Simulation summary

At the GGA-PBEsol level, orthorhombic Mg2Co3In (Cmmm, #65) shows an enthalpy of formation of 0.18 eV per atom.

According to GGA-PBEsol, tetragonal Al8As7Sb (P-4m2, #115) has an enthalpy of formation of -0.38 eV per atom.